First-principles data

Within ωB97M-V/SMD//B3LYP-D4, the second transition state in the aqueous cleavage of the Sc-O bond of Sc(OH)2(H2O)-OSi(OH)3 (a cluster model of a silicate of Sc) by HF with H3O⁺ (3 further explicit waters, etchant at 1 mol/L, its parts already together, a path on which the metal first binds the new group; at this point: 2 H transfers) is found to have a Sc-O Wiberg bond order (bond to the leaving group) of 0.34, an IAO net charge q(Sc) of the central atom of 1.42 e and an IAO charge q(O) of the leaving atom of -0.96 e.
the fourth transition state in the aqueous cleavage of the Sc-O bond of Sc(OH)2(H2O)-OSi(OH)3 (a cluster model of a silicate of Sc) by H2O2 (keeping its O-O bond) (3 further explicit waters, etchant at 1 mol/L, a path on which the metal first binds the new group; at this point: Sc-O breaks) was studied in ωB97M-V/SMD//B3LYP-D4, where its Sc-O Wiberg bond order (bond to the leaving group) equals 0.07, its IAO net charge q(Sc) of the central atom equals 1.37 e and its IAO charge q(O) of the leaving atom equals -0.90 e.